Ag8MgSn2 (space group Immm, orthorhombic) by DFT (r2SCAN) -> unscreened plasma energy of free electrons 6.37 eV, least unscreened plasma energy over polarisations 5.88 eV, lowest plasmon 8.97 eV, plasmonic quality −ε1/ε2 at 633 nm 1.9, sunlight absorbed by an opaque piece 19 %, daylight through a 10 nm film 34 %
B4CoW3 (space group Pmm2, orthorhombic) by DFT (r2SCAN) -> shear modulus 192 GPa, Young's modulus 485 GPa, Poisson ratio 0.26, density 13.9 g/cm³, hydrostatic bulk modulus 342 GPa, universal anisotropy index 0.10